DFT results

According to r2SCAN, Ru3CuAl2 [#164] has a formation enthalpy of -0.31 eV per atom. At the optPBE-vdW level, RbInP [C2/m] (remark: doubtful: it includes the strain energy of another functional's geometry) shows a formation enthalpy of -0.43 eV per atom.